DFT results

the intermediate in the aqueous cleavage of the Zn-Se bond of Zn(OH)(H2O)2-SeH (a cluster model of ZnSe) by HBr, 3 further explicit waters, etchant at 1 mol/L, its parts already together, a path on which the metal first binds the new group; at this point: with the bond whole and a new group other than water on the metal by B3LYP-D4/C-PCM => distance between the central Zn and the leaving Se 2.420 Å, new Zn–Br bond length 2.431 Å, ∠(new bond, bond to LG) 126 deg